Within r²SCAN+D3(BJ), a 2D sheet of Nb$_{2}$TiSe$_{6}$ (C2/m, No. 12) (1-layer) is found to have a mean nearest-neighbor separation of 2.574 Å, a thickness d from the bottommost to the topmost atom of 3.308 Å, a unit cell dimension a of 3.500 Å and a lattice constant b of 18.25 Å.
Within r2SCAN, Nb$_{2}$Pd(101) (I4/mcm, No. 140) (9.9 Å slab) is found to have a mean nearest-neighbor separation of 2.598 Å, a slab thickness between the outermost nuclei of 8.447 Å and a shortest interatomic distance d$_{min}$ of 2.533 Å.